According to hybrid DFT (HSE06), Fe3Cu2 (space group R-3m, #166) (remark: not the ground state) has a calculated band gap of 0.00 eV.

According to AM05, vacancy-ordered double perovskite Cs2SnCl6 (space group Fm-3m, #225) has a Poisson's ratio (Hill average) of 0.262, a longitudinal speed of sound in a polycrystal of 2.152 km/s, a transverse speed of sound in a polycrystal of 1.223 km/s and an elastic Debye temperature of 125.2 K.

At the DFT (PBEsol) level, Cd3Zn3S2Te4 (space group P3m1) shows a bulk modulus of 50 GPa.

According to DFT (PBEsol), Rh6AgCu (space group C2/m, #12) has a density of 12.02 g/cm³, a mean distance to the nearest neighbour of 2.631 Å, a lattice constant a of 8.504 Å, a lattice constant b of 3.776 Å, a lattice constant c of 7.577 Å and a β of the conventional cell of 116.4 °.

At the hybrid DFT (HSE06) level, Cd2Mn2SSe3 (space group P1, #1) (ε_[001] = -1.2%, uniaxial) shows a calculated band gap of 2.34 eV.

At the HSE06+D3(BJ) level, C7H10NO5P (space group P-1, #2) shows a mean electron mass of 3.07 m_e.

At the DFT (r2SCAN) level, Mn3Ni7 (space group C2/m, #12) (remark: not the ground state) shows a net moment of 1.55 μB/atom.

At the PBEsol+SOC level, CsKMoBr6 (space group F-43m, #216) shows a density of states within about 0.2 eV of the Fermi level of 0.581 states/eV per atom, a largest spin moment on one atom of 1.632 μB and a largest orbital moment on one atom, in size of 0.135 μB.

According to hybrid DFT (HSE06), SrGaSiH (space group P3m1, #156) ((10-10) in-plane biaxial strain of +2.4%, no out-of-plane cell relaxation) (remark: without LO-TO splitting) has a top optical phonon of 1120 cm-1.

At the WC level, ScMnPt2 (space group P4/mmm, #123) ((001) in-plane biaxial strain of -3.6%) shows a net moment of 0.93 μB/atom.

According to PET-MAD-S 1.6+D3(BJ) (machine-learned potential), Cs2AgCuBr6 (space group I4/mmm, #139) ((001) in-plane biaxial strain of +3%) has an energy relative to the unstrained cell of 9.023 meV/atom and a mean in-plane stress, positive in tension of 1.369 GPa.

According to DFT (PBEsol), double perovskite Ba2YSbO6 (space group Fm-3m) has a mean electron mass of 0.40 m_e.

According to DFT (r2SCAN), InAl2As3 (space group Imm2, #44) (ε_[001] = -1%, uniaxial) (remark: doubtful) has a mean electron mass of 0.10 m_e.

At the DFT (LDA) level, ordered GeSe0.25Te0.75 (space group Pm, #6) (remark: without LO-TO splitting) shows a top optical phonon of 169 cm-1.

According to PET-OMat-S (machine-learned potential), Zr4NiPt3Ge4 (space group Pm, #6) (remark: without LO-TO splitting) has a top optical phonon of 255 cm-1.

According to rev-vdW-DF2, SnCl2O3S2 (space group P3121) has a calculated smallest direct gap of 0.728 eV.